Simulation summary

We ran DD-PBE0 on HSE06 geometries on the Zn–Pt complex (Zn_Si–Pt_Si) in Si (charge -1, spin 1/2, about Cs symmetry, nucleus: Si with 4 Si at 2.35 to 2.36 Å, 3.92 Å from the atom with the most spin, mean of 2 alike) (remark: sensitive to the k-mesh; rough, as it's sensitive to the k-mesh; the isotropic part lacks core polarization) and found that its ²⁹Si Fermi contact term is -23.0 MHz and its ²⁹Si anisotropic hyperfine parameter b (with A∥ = a + 2b) is -3.65 MHz.

When a Si dangling bond back-bonded to three Si atoms near the SiO2/Si(001) interface (model 3) (0.8 Å into the Si from interface 2, total charge 0, reaction: Si• + HF → Si-F + H) is calculated with r²SCAN+rVV10 + transition-state theory with a kT/h prefactor (remark: one path at one site in one model; the released atom ends up bonded, not free; the products have a lower arrangement; not checked against measurements), the decadic logarithm of the ZPVE-corrected rate constant of the reverse reaction in s⁻¹ at 125 °C is -3.7 and the decadic logarithm of the ZPVE-corrected rate constant of the reverse reaction in s⁻¹ at 400 °C is 3.3.

When the 12 O atoms (those within 4 Å of the defect) at an O vacancy holding one H (charge +1; as H on metal; the missing O was bonded to 2 In and 2 Ga; nearest metals In at 1.9 Å, Ga at 2.0 Å, In at 2.1 Å, Ga at 2.9 Å and Ga at 3.6 Å) in amorphous In-Ga-O with In:Ga = 2:1 is calculated with DFT-r2SCAN (remark: not checked against measurements; a learned potential made the glass; includes a lasting rearrangement of the glass; without the cell's charged background, about 0.2 eV higher per unit of positive charge), the mean O 1s ΔBE (initial state, same atoms, defective minus defect-free) is -0.12 eV.

When the Ta–S complex (Ta_Hf–S_O) in monoclinic HfO2 [P2_1/c] (charge 0, spin 1/2, on the O site with 3 Hf at a mean 2.08 Å, about C1 symmetry, nucleus: Hf with 6 O at 2.04 to 2.34 Å and 1 S at 2.38 Å, 4.43 Å from the atom with the most spin) is calculated with PBEsol on HSE06 geometries, the local spin population from Voronoi analysis is 0.009 electrons.

When the aqueous cleavage of the Si-O bond of Si(OH)2F-OSi(OH)3 (a cluster model of SiO2) by acid hydrolysis with H3O⁺ (2 further explicit waters, etchant at 1 mol/L, associative path) is calculated with LC-ωPBE-D3(BJ)/SMD//B3LYP-D4 (remark: this method missed its lab check; in ωB97M-V/SMD it lies below a neighboring minimum, so is no barrier from that side; probably too high, as the hydronium must stay beside the bond), the TS3 free energy vs. free reactants (H transfer with Si-O bond rupture, 25 °C) is 79.2 kJ/mol.

When the vacancy–C complex (V_B–C_B) in h-BN (at the measured lattice, charge -1, spin 1/2, about Cs symmetry, nucleus: B with 3 N at 1.40 to 1.49 Å, 3.75 Å from the atom with the most spin) is calculated with DD-PBE0 on HSE06 geometries, the isotropic component of the boron-11 hyperfine interaction is 9.72 MHz, the axial part b of the boron-11 hyperfine tensor (where A∥ = a + 2b) is 5.08 MHz, the ¹¹B quadrupolar coupling constant CQ is 3.45 MHz and the local spin population from Voronoi analysis is 0.011 electrons.

We ran DFT (LDA) on a 6-layer stack of MoS2 in AbA CaC AbA BcB AbA BcB stacking (sites lettered from the bottom, anions in capitals) (remark: not checked against measurements) and found that its vacuum-aligned VBM (upper-side vacuum) is -5.455 eV and its conduction band edge Ec relative to the vacuum level on the upper side is -4.699 eV.

When an O atom (of a hydroxyl; neighbours Zn at 1.98 Å (which has 4 O), Zn at 2.12 Å (5 O), In at 2.21 Å (6 O); H at 1.026 Å; 1.03 Å from the defect) at interstitial H (charge +1; as a hydroxyl; nearest metals Zn at 2.5 Å, Zn at 2.5 Å, In at 2.7 Å, In at 2.7 Å and In at 2.8 Å) in amorphous In-Zn oxide (In:Zn = 5:1) is calculated with HSE06 on r²SCAN geometries (remark: such values missed their lab check; a learned potential made the glass; the sign means little, as η is near 1), the oxygen-17 quadrupolar coupling C_Q is 3.52 MHz and the EFG asymmetry parameter η is 0.80.

When perovskite-type SrZrO3 in which gallium replaces 1 of the zirconium atoms and fluorine replaces 1 of the oxygen atoms in 8 formula units (lowest in energy of the arrangements tried, cell shape and volume relaxed, space group P1) is calculated with DD-PBE0 on r²SCAN+rVV10 geometries (remark: not checked against measurements), the calculated band gap is 5.81 eV.

When wurtzite ZnS containing 50 at.% cadmium relative to total cations (stress-free, Zn24Cd24S48 SQS supercell, one configuration) is calculated with DFT (LDA) (remark: not checked against measurements), the ε⊥^S (static, E ⊥ c) is 9.04, the static dielectric constant parallel to c at constant strain, ε∥^S is 9.57, the ε∞ perpendicular to c is 6.27 and the high-frequency dielectric constant parallel to the c axis is 6.39.

When N(CH3)2 elimination from surface Al(N(CH3)2)2 leaving Al(N(CH3)2)* and adsorbed N(CH3)2 on Al-terminated NiAl(100) is calculated with harmonic transition-state theory on RPBE//rev-vdW-DF2, the log10 k_fwd (s⁻¹) at 200 °C is 3.8, the log10 k_fwd (s⁻¹) at 300 °C is 5.5, the log10 k_fwd (s⁻¹) at 400 °C is 6.7 and the log10(k_rev/s⁻¹) at 300 °C, per site at unit coverages is 3.8.

We ran DFT-HSE06 on Al-site Zn near the a-Al2O3/a-InGa3Zn2O8 interface (site in the amorphous Al2O3 film, 0.2 Å off interface 2, CN = 4 (O)) (remark: one site in one model; a metastable level; involves a charge at which the stack's own anions bond to each other; this method missed its lab check) and found that its +1/0 CTL referenced to the VBM of amorphous InGa3Zn2O8 is 1.57 eV, its energy from the +1/0 transition level up to the amorphous InGa3Zn2O8 CBM is 1.30 eV, its +1/0 CTL referenced to the VBM of amorphous Al2O3 is 1.19 eV and its energy from the +1/0 transition level up to the amorphous Al2O3 CBM is 4.24 eV.

We ran PBE0-D3(BJ)//ωB97X-D3(BJ) on the gas-phase ion-pair formation e⁻ + YCl2(NHtBu) → YCl2⁻ + NHtBu⁺ (rearranged) + e⁻ (remark: not checked against measurements) and found that its 0 K thermochemical limit for the reaction is 7.57 eV.

We ran harmonic transition-state theory on r²SCAN+rVV10//rev-vdW-DF2 on Rh(Me-amd)(CO)2* → Rh(CH3NC(CH3)NCH2)(CO)2* + H* over Rh(111) at 10.2 preadsorbed Si per nm² (1.57 nm² cell, Me-amd: N,N'-dimethylacetamidinate) (remark: the same calculation in rev-vdW-DF2 missed its lab check on clean surfaces' barriers; the surface itself rearranges; the slab's lower magnetic state isn't used; may be too fast, as any rise to the separated fragments isn't counted) and found that its log10 k_fwd (s⁻¹) at 200 °C is -2.5, its log10 k_fwd (s⁻¹) at 300 °C is 0.2 and its log10 k_fwd (s⁻¹) at 400 °C is 2.1.

When Ni at the Sn position in rutile SnO2 [P4_2/mnm] (total magnetic moment 0 μB for q = 0 and 1 μB for q = -1, metastable configuration at q = -1) is calculated with DFT-r2SCAN (remark: such barriers missed their lab check, and real ones can be far lower), the electron capture barrier Eb (classical, CCD, initial charge state q = 0) is 0.00 eV, the Marcus barrier height for electron trapping at the defect with charge 0 is 0.00 eV, the classical barrier for hole capture at charge state -1 (configuration-coordinate diagram) is 0.04 eV and the hole capture barrier from Marcus theory (initial charge state -1) is 0.03 eV.

When the surface reaction MoO2F2_ads → MoOF2_ads + O_ads on Mo(110) with 3.6 × 10¹⁴ cm⁻² of preadsorbed C2H5 (surface cell area 1.12 nm²) is calculated with rev-vdW-DF2 (remark: this method missed its lab check on clean surfaces' barriers; the layer rearranges into a higher form than its reference, and a lower one may exist; the clean surface was searched harder than the layer), the ΔEa,app (covered − clean), with gas-phase reference states is 0.21 eV.

When cleavage on the (010) plane of Mo2C [Pbcn] (ζ-Fe2N-type structure, axes a < c < b, cut between atomic planes 1.54 Å apart, with Mo and C outermost on both sides) is calculated with PBEsol on rescaled r²SCAN geometries (remark: not checked against measurements; may be of another magnetic state), the Griffith work of fracture after relaxation in a 1×1 in-plane cell (both fracture surfaces together) is 6.78 J/m2, the ideal work of separation W_sep to create two unrelaxed surfaces is 7.87 J/m2 and the critical stress σc for rigid cleavage, estimated at the r²SCAN peak-stress opening is 50.5 GPa.

When gaseous Sb(SH)3 (name: tris(sulfanyl)antimony) is calculated with binary-encounter-Bethe (BEB) theory on G0W0 levels//ωB97X-D3(BJ) (remark: not checked against measurements), the position of the maximum in the electron ionisation cross-section is 58 eV.

We ran DFT-r2SCAN on an O-vacancy defect near the Hf0.5Zr0.5O2(100) (orthorhombic)/Al2O3 (amorphous) interface (3.4 Å into the amorphous Al2O3 from interface 1, at a site bonded to 3 Al, Fermi level at the VBM of orthorhombic Hf0.5Zr0.5O2, against O2 molecules) (remark: one site in one model; the defect moves or rebonds away from this site; a lower structure may be missing; not checked against measurements) and found that its formation energy of the defect with charge q = +2 is -1.59 eV.

We ran r²SCAN ΔSCF on r²SCAN+rVV10 geometries on a Si atom (in C6H18Cl2GeSbSi2; bonded to 3 C and Sb; one of 2 alike) of the adsorbed product of the step O-GeCl3* + Sb(SiMe3)3 → O-GeCl2(Sb(SiMe3)2)* + SiMe3Cl (earlier: GeCl4 binds at O-H and loses Cl as HCl) on α-cristobalite SiO2(101) with 4.9 single silanols per nm² (coverage 0.61 per nm²) (remark: its lab check passed, but had no case like this; the product may have lower forms; less sure, as electrons probably drifted into a level that the hole pulls down) and found that its Si 2p3/2 binding energy (referenced to the vacuum level of the adsorbate-free surface, calibrated to one measured line) is 105.66 eV, its ΔEB(Si 2p3/2) relative to the substrate line is -2.98 eV and its core-hole screening contribution to the Si 2p3/2 BE shift relative to the substrate signal is -1.12 eV.

When the H–B complex (H_i–B_In) in InP (charge 0, spin 1/2, about C3v symmetry, nucleus: P with 4 In at 2.55 to 2.56 Å, 4.02 Å from the atom with the most spin, mean of 3 alike) is calculated with DFT-HSE06 (remark: this charge is never the stable one; the isotropic part lacks core polarization), the ³¹P Fermi contact hyperfine constant is 36.3 MHz and the axial hyperfine parameter b of phosphorus-31 (with A∥ = a + 2b) is 8.11 MHz.

When a ferroelectric o-phase (Pca21) HfO2 (001) layer between two grounded Ti-terminated TiN (111) contacts (8 cation planes thick, rock-salt TiN strained to fit the film, abrupt single-domain model, polarization counted from cubic fluorite, with 1/2 F added for each outermost cation at its top interface, polarized toward the top interface) is calculated with LDA on r²SCAN+rVV10 geometries (remark: not checked against measurements), the out-of-plane electric field E_film (negative if opposed to the polarization P) is -1.2 MV/cm.

When the first transition state in the aqueous oxidation of the Si-Ge bond of Si(GeH3)(OH)2-GeH3 (a cluster model of SiGe) by HO2⁻ (1 further explicit water, etchant at 1 mol/L, multistep oxidation; at this point: Si-O forms) is calculated with ωB97M-V/SMD//B3LYP-D4, the Wiberg bond index of the Si–Ge bond to the leaving group is 0.87, the central Si atomic charge (IAO) is 1.20 e, the IAO charge on the leaving Ge is 0.13 e and the Wiberg index for the partially formed Si-O bond is 0.20.

We ran r²SCAN+rVV10 on a shorted capacitor of wurtzite Ga0.67Sc0.33N (0001) between Si-ended CoSi2(111) electrodes (8 cation planes thick, ordered alloy with zigzag chains of the rarer cation, fluorite-type CoSi2 strained to fit the film, abrupt single-domain model) (remark: not checked against measurements) and found that its minimum principal strain of the electrode matched to the film (tensile positive) is -0.1 % and its electrode ε1 (higher principal value, matched to film, tensile +) is -0.1 %.